Calculated properties

1. amorphous In-Ga-Zn oxide (In:Ga:Zn = 2:1:2), In atom (bonded to 6 O at 2.10 to 2.58 Å), defect-free, quenched sample 6: LAK on r2SCAN geometries (remark: such values missed their lab check, which had only other elements; a learned potential made the glass) nuclear quadrupole interaction constant C_Q(¹¹⁵In) 157 MHz
2. (0001)-oriented beta-Si3N4 with surface concentrations of 6.0 NH2/nm2 and 6.0 NH/nm2, reaction N-SiH2(NHtBu)* + NH2 → N-SiH(NHtBu)* + NH3 (hydrogen abstraction by a radical; following N-H* + SiH2(NHtBu)2 → N-SiH2(NHtBu)* + tBuNH2; the grafted Si is bonded to one NH of the surface), 1.50 nm² supercell: RPBE//r2SCAN+rVV10 (remark: not checked against measurements) energy barrier relative to the adsorbed reactants -0.05 eV, transition-state energy relative to the separated reactants -0.05 eV, reverse barrier height measured from the adsorbed product state 0.86 eV, overall ΔE‡ including the desorption step (greatest rise from any state to any that follows it) 0.00 eV
3. GaN [P63mc, No. 186], ordered alloy with In substituting for 1 of 4 Ga atoms, wurtzite, charge-neutral Ga3InN4 cell, space group P3m1, In occupying entire (0001) planes, (10-10)[-12-10] shear with all other stress components relaxed: r2SCAN Ga-N bond length (most elongated bond of this type) under a shear strain of 0% 1.987 angstrom, Ga-N bond length (most elongated bond of this type) under a shear strain of 1.4% 1.991 angstrom, Ga-N bond length (most elongated bond of this type) under a shear strain of 3.5% 1.997 angstrom, Ga-N bond length (most elongated bond of this type) under a shear strain of 7% 2.008 angstrom, Ga-N bond length (most elongated bond of this type) under a shear strain of 10.5% 2.020 angstrom, Ga-N bond length (most elongated bond of this type) under a shear strain of 14% 2.031 angstrom
4. CC(O)O on Rh(100): rev-vdW-DF2 total net Bader charge summed over the adsorbate atoms -0.87 e, adsorbate-induced work function change, one adsorbate per 1.16 nm² 0.84 eV, highest-frequency harmonic mode of the adsorbate 1687 cm⁻¹
5. the gas-phase ligand exchange Ir(EtCp)(CO)2 + AlH3 → IrH(CO)2 + AlH2(EtCp): ωB97M-V on a saddle from the learned potential OrbMol-v2 (remark: not checked against measurements; DFT didn't confirm this saddle) electronic energy of the transition structure in step 2 of the 2-step singlet mechanism referenced to the isolated reactants -46.9 kJ mol⁻¹
6. CH3CHOH adsorbed on Mo(110) precovered with 8.9 Cl per nm², 1.12 nm² cell: rev-vdW-DF2 (remark: this method missed its lab check on clean surfaces; the layer rearranges into a higher form than its reference, and a lower one may exist; an adsorbed state may be short-lived) energy of formation from CH4(g), H2O(g) and H2(g) 2.86 eV, ΔΔE_ads vs. clean surface (positive = weaker binding) 1.88 eV
7. CH2CH2I adsorbed on Ir(111) already carrying 11.6 F adatoms per square nanometre, surface cell area 1.03 nm²: r2SCAN+rVV10//rev-vdW-DF2 (remark: the same calculation in rev-vdW-DF2 missed its lab check on clean surfaces) energy of formation from CH4(g), HI(g) and H2(g) -0.91 eV, ΔΔE_ads vs. clean surface (positive = weaker binding) -1.24 eV
8. surface reaction SiH4(ads) → SiH3(ads) + H(ads) on Ni/Si-terminated NiSi(111) initially covered with PF3 at 2.6 per nm², surface cell area 1.16 nm²: harmonic transition-state theory on rev-vdW-DF2 (remark: this method missed its lab check on clean surfaces' barriers) decadic logarithm of the forward rate coefficient in s⁻¹ at 200 °C 9.3, decadic logarithm of the forward rate coefficient in s⁻¹ at 300 °C 9.7, decadic logarithm of the forward rate coefficient in s⁻¹ at 400 °C 10.0, log10 kb (s⁻¹ per site, unit coverages) at 300 °C -0.7, log10 of the reactive sticking probability at 300 °C, assuming no blocking by the layer -2.4